r²SCAN predicts that Mg2BiSe (R-3m) has a real part of the dielectric function at 633 nm of 0.59 and an Im(ε) at 633 nm of 8.0.